Simulation summary

According to DFT (r2SCAN), LaBi3Sn3Se3S9 (space group #161) has a magnetic moment of 0.00 μB/atom.
According to DFT (r2SCAN), thallium metaborate (TlBO2) (space group #76) has a magnetic moment of 0.00 μB/atom.